DFT results

When CLaSi2V2 [P4/mmm, #123] is calculated with r²SCAN, the E_f is -0.7 eV/atom. We ran r2SCANh on Ag2S [Cmcm] and found that its calculated smallest direct band-gap energy Eg,dir is 2.19 eV and its density is 6.66 g/cm³. Experiment gives Ag2S (P21/c) a band gap of 1.1 eV (approximate value) and a density of 7.3 g/cm³ (293 to 298 K).